Calculated properties

GaN (gallium nitride), (Vac_N + Mn_Ga) complex, charge +2, spin 3/2, about Cs symmetry, nucleus: Ga with 4 N at 1.93 to 1.95 Å, 3.24 Å from the atom with the most spin, mean of 2 alike | r²SCAN on HSE06 geometries (remark: may be spin-contaminated) | e²qQ/h for ⁶⁹Ga: -6.42 MHz | atomic spin population (Voronoi partitioning): 0.015 electrons